Simulation summary

Crystal; System; Functional; Remark; Result
clean (0001) facet of Ru; "tetrakis(dimethylamido)hafnium adsorbed on a full inhibitor layer of hexafluoroacetylacetone (enol) (bound by Hhfac → C5HO2F6* + ½ H2; 2.5 per nm²), less one molecule per cell,, 1.57 nm² cell, gas at 10 Pa"; transition-state theory on r²SCAN+rVV10; "not checked against measurements; with estimated vibrations"; lg θ_eq for molecular adsorption at 250 °C, with no reactions considered -2.1
amorphous SiO2 with 4.1 OH per nm²; "bis(cyclopentadienyl)cobalt adsorbed on a full inhibitor layer of bis(dimethylamino)dimethylsilane (bound by SiMe2(NMe2)2 + H* → SiC4H12N* + C2H7N; 2.1 per nm²), less one molecule per cell,, 1.45 nm² cell, gas at 10 Pa"; transition-state theory on HSE06-D3(BJ)//r²SCAN+rVV10; "not checked against measurements; one patch of a glass that a learned potential made; the reference layer relaxed to a lower form; the slab has a lower form; with estimated vibrations"; lg θ_eq for molecular adsorption at 250 °C, with no reactions considered -5.8
a-Al2O3 (7.2 OH/nm²); "MoO2Cl2 adsorbed on a full inhibitor layer of butylamine (bound by BuNH2 + OH* → C4H10N* + H2O; 3.6 per nm²), less one molecule per cell,, 1.11 nm² cell, gas at 10 Pa"; transition-state theory on r²SCAN+rVV10; "not checked against measurements; one patch of a glass that a learned potential made; the slab has a lower form; with estimated vibrations"; lg θ_eq for molecular adsorption at 400 °C, with no reactions considered -3.7
amorphous Si3N4 surface with 4.3 NH2 nm⁻² and 4.3 NH nm⁻²; HfI4 adsorbed, 1.16 nm² cell, gas at 10 Pa; transition-state theory on optB88-vdW//r²SCAN+rVV10; "not checked against measurements; includes a surface proton's move; one patch of a glass that a learned potential made; the slab has a lower form"; lg θ_eq for molecular adsorption at 250 °C, with no reactions considered 0.0
clean (111) facet of Cu; "tetrakis(dimethylamido)hafnium adsorbed on a full inhibitor layer of methanethiol (bound by MeSH → CH3S* + ½ H2; 6.1 per nm²), less one molecule per cell,, 1.48 nm² cell, gas at 10 Pa"; transition-state theory on optB88-vdW//r²SCAN+rVV10; "not checked against measurements; the inhibitors move aside, over an unknown barrier; with estimated vibrations"; lg θ_eq for molecular adsorption at 250 °C, with no reactions considered -13.2
a-HfO2 (6.7 OH/nm²); "dimethylbis(methylcyclopentadienyl)hafnium adsorbed on a full inhibitor layer of acetic acid (bound by AcOH + OH* → C2H3O2* + H2O; 6.7 per nm²), 1.19 nm² cell, gas at 10 Pa"; transition-state theory on ωB97M-V//r²SCAN+rVV10; "not checked against measurements; one patch of a glass that a learned potential made; with estimated vibrations"; lg θ_eq for molecular adsorption at 250 °C, with no reactions considered -5.8
Cu native-oxide surrogate, Cu2O(100) with 5.6 bridging OH per square nanometer; "bis(ethylcyclopentadienyl)ruthenium adsorbed on a full inhibitor layer of bis(dimethylamino)dimethylsilane (bound by SiMe2(NMe2)2 + H* → SiC4H12N* + C2H7N; 1.4 per nm²), 1.43 nm² cell, gas at 10 Pa"; transition-state theory on rev-vdW-DF2//r²SCAN+rVV10; "not checked against measurements; with estimated vibrations"; lg θ_eq for molecular adsorption at 250 °C, with no reactions considered -8.6
bare TiN(100) surface; acetic acid adsorbed, 1.16 nm² cell, gas at 10 Pa; transition-state theory on r²SCAN+rVV10; "not checked against measurements; its electronic state is in doubt"; lg θ_eq for molecular adsorption at 250 °C, with no reactions considered -1.5
clean (110) facet of W; tricarbonyl(1,3-cyclohexadiene)ruthenium adsorbed, 1.13 nm² cell, gas at 10 Pa; transition-state theory on r²SCAN+rVV10; -; lg θ_eq for molecular adsorption at 250 °C, with no reactions considered 0.0
clean (110) facet of Mo; "MoO2Cl2 adsorbed on a full inhibitor layer of 1,3-dimethylimidazol-2-ylidene (bound by IMe → C5H7N2* + ½ H2; 2.6 per nm²), 1.54 nm² cell, gas at 10 Pa"; transition-state theory on rev-vdW-DF2//r²SCAN+rVV10; "not checked against measurements; the inhibitors move aside, over an unknown barrier; with estimated vibrations"; lg θ_eq for molecular adsorption at 400 °C, with no reactions considered -4.0
a-Ta2O5 (4.7 OH/nm²); "H2 adsorbed on a full inhibitor layer of butanethiol (bound by BuSH + OH* → C4H9S* + H2O; 3.1 per nm²), 1.27 nm² cell, gas at 10 Pa"; transition-state theory on ωB97M-V//r²SCAN+rVV10; "r2SCAN+rVV10 missed its lab check on layers' densities and losses; one patch of a glass that a learned potential made; the slab has a lower form"; lg θ_eq for molecular adsorption at 250 °C, with no reactions considered -8.3
a-TiO2 (4.1 OH/nm²); "HfCl4 adsorbed on a full inhibitor layer of butanethiol (bound by BuSH + OH* → C4H9S* + H2O; 2.7 per nm²), less one molecule per cell,, 1.46 nm² cell, gas at 10 Pa"; transition-state theory on rev-vdW-DF2//r²SCAN+rVV10; "not checked against measurements; one patch of a glass that a learned potential made; with estimated vibrations"; lg θ_eq for molecular adsorption at 250 °C, with no reactions considered 0.0